Computed values

Within hybrid DFT (HSE06), an O monovacancy close to the am-SiO$_{2}$/beta-Ga$_{2}$O$_{3}$(010) heterointerface (2.4 Å into β-Ga$_{2}$O$_{3}$ from interface 1, site bonded to 4 Ga) (remark: one site in one model; a metastable level; this method missed its lab check; includes rebonding) is found to have a vertical level above valence band of β-Ga2O3 (charge +1 to 0) of 4.17 eV, an E$_{rel}$ (q: +1 → 0, after the vertical transition) of 1.24 eV, a vertical level above valence band of β-Ga2O3 (charge 0 to +1) of 1.51 eV, an E$_{rel}$ (q: 0 → +1, after the vertical transition) of 1.42 eV and a ΔQ (+1/0) of 6.9 amu^½ Å.